[RPBE at r²SCAN's lattice] wurtzite AlN, O_N-Zr_Al pair, Cs-symmetric defect, net charge 0 (remark: the ground state's spin is unsure): interatomic distance d_O–Al from the defect O, averaged over 2 adjacent Al atoms = 1.827 Å